Formula & Case & Theory & Remark & Result \\
\hline
SiO2/Si(110) (model 2) & Si dangling bond (backed by three Si, a centre of the Pb family) (charge +1; 2.6 Å into the Si from the interface; nearest its centre are Si at 0.0 Å, Si at 2.2 Å and Si at 2.3 Å) in a stack & PBEsol on HSE06 geometries & atoms' shifts narrowly missed their lab check; one small model of the interface & initial-state O 1s BE with the defect minus that without it, for one atom 3.5 Å from the defect center 0.43 eV; defect-induced chemical shift of the silicon 2p binding energy (initial state, one atom, lower-valued of 2 environments at 3.6 Å from the defect centre) 0.34 eV; defect-induced ΔE_B(Si 2p) (initial state, one atom 3.6 Å from the defect center, higher of 2 distinct values there) 0.40 eV; defect-induced initial-state Si 2p binding-energy shift averaged over 4 atoms 3.8 Å from the defect center 0.32 eV; initial-state Si 2p BE with the defect minus that without it, for one atom 3.9 Å from the defect center 0.31 eV; initial-state Si 2p BE with the defect minus that without it, for one atom 4.0 Å from the defect center 0.29 eV \\
SiO2/4H-SiC(11-20) structure after nitridation & C dangling bond (backed by three Si) (charge -1; 0.7 Å into the 4H-SiC from the interface; nearest its centre are C at 0.0 Å, Si at 1.8 Å and Si at 1.8 Å) in a stack & PBEsol on HSE06 geometries & atoms' shifts narrowly missed their lab check; one small model of the interface & initial-state O 1s BE with the defect minus that without it, for one atom 3.5 Å from the defect center -0.55 eV \\